compound & system & method & result \\
\hline
antipolar orthorhombic (Pbca) Hf0.5Zr0.5O2 doped with 6.25 cat.% Zn, charge-compensated by oxygen vacancies on 3.12% of the O sites & zero pressure, one Hf15Zr15Zn2O62 SQS & r²SCAN+rVV10 & average Bader charge of Zn 1.36 e; average Bader charge of Hf 2.72 e; average Bader charge of Zr 2.69 e; average Bader charge of O -1.35 e \\
wurtzite ZnO with Be on 25% of the cation sites & (0001) film at 0% biaxial strain, one quasi-random Zn36Be12O48 cell & r²SCAN+rVV10 & average Bader charge of Zn 1.29 e; average Bader charge of Be 1.76 e; average Bader charge of O -1.40 e \\
ZnO (wurtzite, P6_3mc) & (0001) film, εxx = εyy = +2% & r²SCAN+rVV10 & average Bader charge of Zn 1.29 e; average Bader charge of O -1.29 e \\
layered hexagonal phase of ZnO with a strontium cation fraction of 25%, constrained to stay flat & zero pressure, one Zn36Sr12O48 SQS & r²SCAN+rVV10 & average Bader charge of Zn 1.27 e; average Bader charge of Sr 1.54 e; average Bader charge of O -1.34 e \\